Computed values

We ran PET-OMat-S (machine-learned potential) on Cr3 Nb4 (space group P6/mmm, hexagonal) and found that its E$_{form}$ is 0.03 eV/atom. We ran r2SCAN on Hf3CoGa3 (space group C2/m) and found that its E$_{form}$ is -0.52 eV/atom. When Mo4 Ta3 (space group I4/mmm, tetragonal) is calculated with PBEsol, the E$_{form}$ is -0.19 eV/atom. We ran HSE06 on Mo3 Ta1 W1 (space group I4mm, tetragonal) and found that its E$_{form}$ is -0.14 eV/atom. We ran SCAN+rVV10 on Pd1 Sr1 Te1 (space group I4$_{1}$md, tetragonal) (remark: doubtful: it includes the strain energy of another functional's geometry) and found that its E$_{form}$ is -1.25 eV/atom. We ran HSE06 on Zr4Rh4Sb3As (space group P-43m) and found that its E$_{form}$ is -1.29 eV/atom. We ran rVV10 on a sheet of Sb2SeTe2 (space group P21/m) (1 layer) and found that its E$_{form}$ is -0.07 eV/atom. We ran HSE06 on Au1 Bi8 Ni3 (space group R$\bar{3}$, rhombohedral) (remark: doubtful: it includes the strain energy of another functional's geometry) and found that its E$_{form}$ is -0.02 eV/atom. We ran HSE06 on Si2 Ta2 V1 (space group P4/mbm, tetragonal) (remark: doubtful: it includes the strain energy of another functional's geometry) and found that its E$_{form}$ is -0.66 eV/atom. We ran r2SCAN+D3(BJ) on Al1 Cu1 Ir1 Ru1 (space group P4mm, tetragonal) and found that its E$_{form}$ is -0.21 eV/atom. We ran LDA on Al2 Nb1 Rh1 (space group P4/mmm, tetragonal) (remark: doubtful: it includes the strain energy of another functional's geometry) and found that its E$_{form}$ is -0.69 eV/atom. When HfNi3Zn2 (space group P-3m1) is calculated with optPBE-vdW (remark: doubtful: it includes the strain energy of another functional's geometry), the E$_{form}$ is -0.34 eV/atom.